At the transition-state theory on r²SCAN+rVV10 level, the reaction HfCl4 → HfCl3* + Cl* at a full inhibitor layer of butyltrihydroxysilane (bound by Si(nBu)(OH)3 → SiC4H11O3* + ½ H2; 5.1 per nm²), less one molecule per cell, on clean Ru(0001) surface (1.57 nm² supercell, gas pressure 10 Pa) (remark: not checked against measurements; from a constrained structure, not a true saddle; the rate leaves out the wait in a deeper state, so may be far too fast; the reference layer relaxed to a lower form; the top may be a constrained point on the way into the layer; with estimated vibrations) shows a log10 of the frequency factor for reaction of the adsorbed molecule in s⁻¹ at 250 °C of 12.4 and a log k (base 10, k in s⁻¹) for the surface reaction from the adsorbed state at 250 °C of 6.8.
According to transition-state theory on r²SCAN+rVV10, the reaction O-[C3H9Si]* + Ru(EtCp)2 → O-Ru(EtCp)* + [C3H9Si]EtCp (Ru(EtCp)2 = bis(ethylcyclopentadienyl)ruthenium) at a full inhibitor layer of (dimethylamino)trimethylsilane (bound by SiMe3(NMe2) + H* → SiC3H9* + C2H7N; 2.5 per nm²), less one molecule per cell, on NH2/OH/NH-terminated amorphous Si2N2O (1.7, 3.4 and 3.4 groups/nm², respectively) (1.18 nm² supercell, gas pressure 10 Pa) (remark: not checked against measurements; a higher saddle may lie on the way; from a constrained structure, not a true saddle; its edge-sharing tetrahedra may be unusually reactive; one patch of a glass that a learned potential made; the slab has a lower form; with estimated vibrations) has a log10(net TOF / s⁻¹) at 150 °C, without competing reactions of -41.8, a log10(net TOF / s⁻¹) at 250 °C, without competing reactions of -34.1 and a log10(net TOF / s⁻¹) at 350 °C, without competing reactions of -28.8.
At the transition-state theory on optB88-vdW//r²SCAN+rVV10 level, the reaction Ru(C6H6)(chd·H)* + H2 → RuH(C6H6)(chd·H)* + H* (with that H on an atom that held the fragment) on amorphous HfO2 with adsorbed O-Ru(C6H6)(chd·H)* (OH density 6.7 per nm²) from the addition of Ru(C6H6)(chd) to O-H* with no gas-phase byproduct (1.19 nm² supercell, gas pressure 10 Pa) (remark: not checked against measurements; a barrierless path may exist; a lower path may exist; one patch of a glass that a learned potential made; the product can fall back, so it assumes a further step that takes 1 s; with estimated vibrations) shows a log10(net TOF / s⁻¹) at 150 °C, without competing reactions of -18.2, a log10(net TOF / s⁻¹) at 250 °C, without competing reactions of -16.7, a log10(net TOF / s⁻¹) at 350 °C, without competing reactions of -15.8 and a log10(net TOF / s⁻¹) at 450 °C, without competing reactions of -15.1.
At the HSE06-D3(BJ)//r²SCAN+rVV10 level, the reaction Ru(tmm)(CO)3 → Ru(tmm)(CO)2* + CO (Ru(tmm)(CO)3 = tricarbonyl(trimethylenemethane)ruthenium) at a full inhibitor layer of pinacolborane (bound by HBpin + H* → BC6H12O2* + H2; 1.7 per nm²) on amorphous Si3N4, surface groups: 4.3 NH2/nm² + 4.3 NH/nm² (in-plane cell area 1.16 nm²) (remark: not checked against measurements; from a constrained structure, not a true saddle; its edge-sharing tetrahedra may be unusually reactive; one patch of a glass that a learned potential made; the constraint may raise the top; the slab has a lower form) shows a transition-state level, with the zero of energy at the separated reactants of 2.32 eV, a barrier height measured from the adsorbed state of 2.89 eV and an inhibitor-induced shift in transition-state energy (inhibited minus uninhibited surface, each at its best site) of 1.48 eV.
At the r²SCAN+rVV10 level, the reaction Ru(tmm)(CO)3 → Ru(tmm)(CO)2* + CO* (Ru(tmm)(CO)3 = tricarbonyl(trimethylenemethane)ruthenium) at a full inhibitor layer of aniline (bound by aniline → C6H6N* + ½ H2; 3.9 per nm²), less one molecule per cell, on bare Cu(100) (1.01 nm² cell) (remark: not checked against measurements; the inhibitors move aside, over an unknown barrier; the top may be a constrained point on the way into the layer) shows a transition-state level, with the zero of energy at the separated reactants of -0.24 eV and an inhibitor-induced shift in transition-state energy (inhibited minus uninhibited surface, each at its best site) of 1.00 eV.
At the transition-state theory on HSE06-D3(BJ)//r²SCAN+rVV10 level, HfCl4 adsorbed on a full inhibitor layer of octylphosphonic acid (bound by OctPO3H2 + OH* → PC8H18O3* + H2O; 4.1 per nm²) on amorphous SiO2 with 4.1 OH per nm² (1.45 nm² cell, gas at 10 Pa) (remark: not checked against measurements; one patch of a glass that a learned potential made; the slab has a lower form; with estimated vibrations) shows a log10 of the fractional coverage of physisorbed or chemisorbed intact molecules in equilibrium with the gas at 250 °C, not counting reactions of -7.9.
At the transition-state theory on rev-vdW-DF2//r²SCAN+rVV10 level, the reaction LaCp3 → La(C5H5)2* + C5H5* (LaCp3 = tris(cyclopentadienyl)lanthanum) at a full inhibitor layer of butanethiol (bound by BuSH → C4H9S* + ½ H2; 5.6 per nm²) on clean (100)-oriented TiN surface (1.78 nm² supercell, gas pressure 10 Pa) (remark: not checked against measurements; a surface atom is drawn up, over an unknown barrier; from a constrained structure, not a true saddle; its electronic state is in doubt; the final products' energy is unknown; the inhibitors move aside, over an unknown barrier; the reference layer relaxed to a lower form; the top may be a constrained point on the way into the layer; with estimated vibrations) shows a log10(net TOF / s⁻¹) at 150 °C, without competing reactions of -101.2, a log10(net TOF / s⁻¹) at 250 °C, without competing reactions of -82.1 and a log10(net TOF / s⁻¹) at 350 °C, without competing reactions of -69.0.
At the transition-state theory on r²SCAN+rVV10 level, the reaction O-H* + RuCp2 → O-Ru(C5H5)* + CpH (RuCp2 = bis(cyclopentadienyl)ruthenium) on disordered RuO2 adlayer on Ru(0001) with surface OH coverage of 3.8 per nm² (model of native RuOx on Ru) (1.57 nm² supercell, gas pressure 10 Pa) (remark: not checked against measurements; one patch of a glass that a learned potential made) shows an Ea for desorption of the gaseous product (Arrhenius, 250 °C) of 1.34 eV, a lg(A/s⁻¹), desorption of the gaseous product, T = 250 °C of 18.7 and a lg(k_des/s⁻¹) for gaseous product desorption, T = 250 °C of 5.7.
At the transition-state theory on r²SCAN+rVV10 level, the reaction N-H* + MoO2Cl2 → N-MoO2Cl* + HCl on θ-TaN(0001) with a complete NH layer occupying the sites of the next N layer (0.89 nm² supercell, gas pressure 10 Pa) (remark: this method missed its lab check on sticking probabilities; its electronic state is in doubt; with estimated vibrations) shows a log10 of the reactive sticking probability at 250 °C of -6.0.
According to optB88-vdW//r²SCAN+rVV10, the reaction ZrCp(NMe2)3 → Zr(C5H5)(NMe2)2* + NMe2* (ZrCp(NMe2)3 = (cyclopentadienyl)tris(dimethylamido)zirconium) at a full inhibitor layer of (dimethylamino)trimethylsilane (bound by SiMe3(NMe2) → SiC5H14N* + ½ H2; 2.0 per nm²) on bare W(110) (1.48 nm² cell) (remark: not checked against measurements; a product has no bond to the surface, and might desorb; the inhibitors move aside, over an unknown barrier) has an adsorbed-product state energy with respect to the isolated reactants of 0.31 eV.
At the rev-vdW-DF2//r²SCAN+rVV10 level, the reaction Ge-H* + MoF6 → Ge-F* + MoHF5 on Si0.5Ge0.5(100)-(2×1) slab with one H adsorbed on each atom of the surface dimers (in-plane cell area 1.22 nm²) (remark: r2SCAN+rVV10 missed its lab check on barriers; a higher saddle may lie on the way; an electron probably moves on adsorption; one random arrangement of the alloy; the path was followed in a higher electronic state) shows a barrier height measured from the adsorbed state of 1.00 eV.
At the rev-vdW-DF2//r²SCAN+rVV10 level, the reaction Si-H* + Hf(MeCp)2Me(OMe) → Si-Hf(MeCp)2Me* + MeOH (Hf(MeCp)2Me(OMe) = methoxo(methyl)bis(methylcyclopentadienyl)hafnium) on Si(110), with one H on each top Si atom (1.25 nm² cell) (remark: not checked against measurements) shows an adsorbed-product state energy with respect to the isolated reactants of 1.35 eV, an E(separated products) − E(separated reactants) of 1.72 eV, a reaction energy between isolated reactants and isolated products, surface annealed of 1.30 eV and a desorption energy E_des of the gas-phase product of 0.37 eV.
According to r²SCAN+rVV10, MoF6 adsorbed on clean Ir(111) surface (in-plane cell area 1.02 nm²) (remark: the adsorbed molecule has a nearly broken bond) has an energy of molecular adsorption, with negative values meaning bound of -1.00 eV.
At the rev-vdW-DF2//r²SCAN+rVV10 level, the reaction O-H* + MoO2Cl2 → O-MoO2Cl* + HCl on GaN(0001) with every outermost Ga atom capped, 75% by OH and 25% by H2O (in-plane cell area 1.05 nm²) (remark: not checked against measurements; other bonds change too; the polar slab has an unscreened field; the slab has a lower form) shows an adsorbed-product state energy with respect to the isolated reactants of -0.40 eV, an E(separated products) − E(separated reactants) of -0.07 eV and a desorption energy E_des of the gas-phase product of 0.33 eV.
According to r²SCAN+rVV10, Mo(C6H6)2 adsorbed on wurtzite CoO(0001) with 5.7 bridging OH per nm² (a model of cobalt's native oxide) (1.40 nm² cell) (remark: not checked against measurements; a structure isn't fully relaxed) has an energy of molecular adsorption, with negative values meaning bound of -0.82 eV.
According to HSE06-D3(BJ)//r²SCAN+rVV10, the reaction O-H* + Ru(EtCp)2 → O-Ru(EtCp)* + EtCpH (Ru(EtCp)2 = bis(ethylcyclopentadienyl)ruthenium) at a full inhibitor layer of pyridine (bound by pyridine → C5H4N* + H*; 2.0 per nm²), less one molecule per cell, on Mo native oxide, modeled as a-MoO3 with 4.1 OH/nm² (in-plane cell area 1.46 nm²) (remark: not checked against measurements; a structure isn't fully relaxed; one patch of a glass that a learned potential made) has an adsorbed-product state energy with respect to the isolated reactants of 0.58 eV.
According to optB88-vdW//r²SCAN+rVV10, the reaction Ru(chd)(CO)2* + H2 → Ru(chd)(CO)(H2)* + CO (with further changes of bonds) on AlN(0001), with NH2 on three in four of the top Al atoms and NH3 on the rest, carrying the product of Ru(chd)(CO)3 → Ru(chd)(CO)2* + CO (in-plane cell area 1.00 nm²) (remark: not checked against measurements; a higher saddle may lie on the way; the ligand could probably leave far faster unaided; the polar slab has an unscreened field; the reference surface relaxed to a lower form; the saddle may be that of another motion; the surface rearranged as it relaxed) has a transition-state level, with the zero of energy at the separated reactants of 2.09 eV.
According to HSE06-D3(BJ)//r²SCAN+rVV10, HfCl4 adsorbed on a full inhibitor layer of trimethoxy(propyl)silane (bound by Si(nPr)(OMe)3 + H* → SiC5H13O2* + CH4O; 2.0 per nm²), less one molecule per cell, on amorphous WO3, OH coverage 4.1 nm⁻² (native WOx model) (in-plane cell area 1.46 nm²) (remark: not checked against measurements; one patch of a glass that a learned potential made) has an energy of molecular adsorption, with negative values meaning bound of -1.62 eV.
At the transition-state theory on ωB97M-V//r²SCAN+rVV10 level, the reaction O-H* + SiPh(OMe)3 → O-SiPh(OMe)2* + MeOH (SiPh(OMe)3 = trimethoxy(phenyl)silane) on a-Al2O3 (7.2 OH/nm²) (2.22 nm² supercell, gas pressure 10 Pa) (remark: r2SCAN+rVV10 missed its lab check on sticking probabilities; a higher saddle may lie on the way; an unconfirmed saddle; from a constrained structure, not a true saddle; one patch of a glass that a learned potential made; the saddle may be that of another motion; the slab has a lower form) shows a log10(net TOF / s⁻¹) at 150 °C, without competing reactions of -1.9, a log10(net TOF / s⁻¹) at 250 °C, without competing reactions of 0.0, a log10(net TOF / s⁻¹) at 350 °C, without competing reactions of -0.8 and a log10(net TOF / s⁻¹) at 450 °C, without competing reactions of -1.3.
At the HSE06-D3(BJ)//r²SCAN+rVV10 level, H2 adsorbed on hydroxylated monoclinic ZrO2 (-111) surface, 4.5 bridging OH/nm², with the reaction product of O-H* + MoOCl4 → O-MoOCl3* + HCl (in-plane cell area 1.33 nm²) (remark: not checked against measurements) shows an energy of molecular adsorption, with negative values meaning bound of -0.20 eV.
At the transition-state theory on optB88-vdW//r²SCAN+rVV10 (no better than guessing on published processes) level, the initial uptake of MoOCl4 with no inhibitor on bare cubic TaN(100), distorted versus amorphous SiO2 with 4.1 OH per nm² (precursor supplied at 10 Pa) (remark: r2SCAN+rVV10 missed its lab check on sticking probabilities; first steps on ideal surfaces, not a film's selectivity; one patch of a glass that a learned potential made; the slab has a lower form; this approach missed its lab check on selectivity; uptake on TaN(100) may be too high) shows a log₁₀ of the uptake-rate ratio of TaN(100) to SiO2 at 250 °C of 1.1, a log₁₀ of the uptake-rate ratio of TaN(100) to SiO2 at 400 °C of 1.9 and a log₁₀ of the uptake-rate ratio of TaN(100) to SiO2 at 550 °C of 2.4.
According to optB88-vdW//r²SCAN+rVV10, the reaction O-H* + HfCp(NMe2)3 → O-Hf(C5H5)(NMe2)2* + HNMe2 (HfCp(NMe2)3 = (cyclopentadienyl)tris(dimethylamido)hafnium) on a-InGaZnO4 (6.9 OH/nm²) (in-plane cell area 1.16 nm²) (remark: r2SCAN+rVV10 missed its lab check on barriers; a lower path may exist; one patch of a glass that a learned potential made; the slab has a lower form) has a barrier height measured from the adsorbed state of 1.06 eV and a transition-state level, with the zero of energy at the separated reactants of -1.51 eV.
According to transition-state theory on optB88-vdW//r²SCAN+rVV10, the reaction Ru(CO)3(chd·H)* + H2 → RuH(CO)3(chd·H)* + H* (with that H on an atom that held the fragment) on amorphous TiO2 with 4.1 OH per nm², carrying the product of O-H* + Ru(chd)(CO)3 → O-Ru(CO)3(chd·H)* (1.46 nm² supercell, gas pressure 10 Pa) (remark: not checked against measurements; one patch of a glass that a learned potential made; the product can fall back, so it assumes a further step that takes 1 s; the saddle may be that of another motion; with estimated vibrations) has a log10(net TOF / s⁻¹) at 150 °C, without competing reactions of -14.7, a log10(net TOF / s⁻¹) at 250 °C, without competing reactions of -13.9, a log10(net TOF / s⁻¹) at 350 °C, without competing reactions of -13.5 and a log10(net TOF / s⁻¹) at 450 °C, without competing reactions of -13.1.
At the transition-state theory on optB88-vdW//r²SCAN+rVV10 level, the reaction C4H9S* → C4H8 + SH* at a full inhibitor layer of butanethiol (bound by BuSH → C4H9S* + H*; 3.6 per nm²) on pristine Si–Co–Si trilayer-terminated CoSi2(111) (in-plane cell area 1.10 nm²) (remark: r2SCAN+rVV10 missed its lab check on layers' densities and losses; a higher saddle may lie on the way; a structure isn't fully relaxed) shows a common logarithm of the forward-reaction rate coefficient in s⁻¹ at 250 °C of 0.9.
At the r²SCAN+rVV10 level, the reaction Ru(dmbd)(CO)3 → RuC9H10O3* (in which the surface's O-H bond parts; Ru(dmbd)(CO)3 = tricarbonyl(2,3-dimethylbutadiene)ruthenium) on hydroxyl-covered hexagonal La2O3(0001) (OH coverage 10.0 nm⁻²) (in-plane cell area 1.20 nm²) (remark: the slab has a lower form; the surface has many forms, and lower ones may exist) shows a dTS(C–O) of the bond formed in the reaction of 1.94 Å, a dTS(O–H) of the bond cleaved in the reaction of 1.00 Å, a lower bound on the imaginary frequency along the reaction coordinate at the transition state of 209 cm⁻¹ and a ΔE_ZPE of the transition state with respect to the isolated reactants of 0.01 eV.
At the transition-state theory on rev-vdW-DF2//r²SCAN+rVV10 level, the reaction C4H9S* → C4H9* + S* at a full inhibitor layer of butanethiol (bound by BuSH → C4H9S* + ½ H2; 7.0 per nm²) on clean Rh(111) surface (in-plane cell area 0.99 nm²) (remark: r2SCAN+rVV10 missed its lab check on layers' densities and losses; a lower path may exist; its electronic state is in doubt; r2SCAN+rVV10's magnetism here may be an artefact; the loss may only thin the layer; the product can fall back, so it assumes a further step that takes 1 s; the products may lie far above their lowest places; with estimated vibrations) shows a log10(net TOF / s⁻¹) at 150 °C, without competing reactions of -15.3, a log10(net TOF / s⁻¹) at 250 °C, without competing reactions of -12.5, a log10(net TOF / s⁻¹) at 350 °C, without competing reactions of -10.6 and a log10(net TOF / s⁻¹) at 450 °C, without competing reactions of -9.2.